DFT results

We ran DFT-r2SCAN on a (110)-oriented film of LaCN2F (about 13 Å thick (on the ordered crystal's own axes)) and found that its calculated bandgap energy is 3.30 eV.
We ran DFT-HSE06 on Cu3BiY2O6 (C2/m) and found that its calculated bandgap energy is 3.69 eV.
We ran N12-SX on the (010) Na2RbH3 surface (Immm) (9.5 Å film) and found that its calculated bandgap energy is 3.59 eV.
We ran N12-SX on the (010) CdCu2SiSSe3 surface (Cm) (4.0 Å film) and found that its calculated bandgap energy is 2.63 eV.
When Ag2GeSbS4 (Pmn21) is calculated with DFT-HSE06, the calculated bandgap energy is 0.00 eV.
We ran DFT-HSE06 on a (010)-oriented film of Zn2AgPd8 (about 10 Å thick (on the ordered crystal's own axes)) and found that its calculated bandgap energy is 0.00 eV.
When the (10-10) surface of AuBi (P63/mmc) (4.0 Å film) is calculated with HSEsol, the calculated bandgap energy is 0.00 eV.
We ran HSE12 on the (001) In6Pt4Ba surface (I-42m) (14.9 Å film) and found that its calculated bandgap energy is 0.00 eV.